First-principles data

r2SCAN meta-GGA predicts that tetragonal Zn2Ga in No. 139 has a DOS at E_F of 0.22 per eV per atom.
r2SCAN meta-GGA predicts that tetragonal ZrFeCoP2 in No. 119 has a DOS at E_F of 0.48 per eV per atom.
r2SCAN meta-GGA gives tetragonal YRh2B2 in No. 139 a DOS at E_F of 0.25 per eV per atom.
r2SCAN meta-GGA predicts that CuGePSe in R3m has a DOS at E_F of 0.12 per eV per atom.
r2SCAN meta-GGA predicts that Zr2Fe3Ge in P63/mmc has a DOS at E_F of 0.45 per eV per atom.
r2SCAN meta-GGA predicts that orthorhombic Y2Ir2Sn in No. 71 has a DOS at E_F of 0.58 per eV per atom.
r2SCAN meta-GGA gives trigonal SrCaZn2Si2 in No. 164 a DOS at E_F of 0.16 per eV per atom.
r2SCAN meta-GGA predicts that CaAs2 in Pnma has a DOS at E_F of 0.072 per eV per atom.
r2SCAN meta-GGA predicts that cubic V6InSi in No. 200 has a DOS at E_F of 1.34 per eV per atom.
r2SCAN+rVV10 gives monoclinic Sr2GaBiAs in No. 11 a DOS at E_F of 0.40 per eV per atom.
r2SCAN meta-GGA predicts that orthorhombic BaAuGa2Si in No. 44 has a DOS at E_F of 0.34 per eV per atom.
r2SCAN meta-GGA gives orthorhombic Zr2PtSi in No. 38 a DOS at E_F of 0.88 per eV per atom.
r2SCAN meta-GGA gives rhombohedral SrCo2Ga in No. 166 a DOS at E_F of 0.37 per eV per atom.
r2SCAN meta-GGA predicts that tetragonal La2Ni2Ag in No. 127 has a DOS at E_F of 0.78 per eV per atom.
r2SCAN meta-GGA predicts that Nb4AlC2As in P-6m2 has a DOS at E_F of 0.36 per eV per atom.
r2SCAN meta-GGA gives trigonal Y3AsSe2 in No. 164 a DOS at E_F of 0.40 per eV per atom.
r2SCAN meta-GGA predicts that PtCu5Zn4 in C2/m has a DOS at E_F of 0.30 per eV per atom.
r2SCAN meta-GGA gives orthorhombic CeMnAl2 in No. 63 a DOS at E_F of 0.26 per eV per atom.
r2SCAN meta-GGA gives tetragonal Cu2FeAl in No. 123 a DOS at E_F of 0.48 per eV per atom.
r2SCAN meta-GGA predicts that ScHfGa2 in P4/mmm has a DOS at E_F of 0.63 per eV per atom.
r2SCAN meta-GGA gives orthorhombic V5Ru6In in No. 71 a DOS at E_F of 0.85 per eV per atom.
r2SCAN meta-GGA gives Hf3Ir2In3 in P-62m a DOS at E_F of 0.30 per eV per atom.
r2SCAN meta-GGA gives Ca2Au3Zn4Al in P-4m2 a DOS at E_F of 0.44 per eV per atom.
r2SCAN meta-GGA predicts that orthorhombic SrLa3O4Se3 in No. 38 has a DOS at E_F of 0.15 per eV per atom.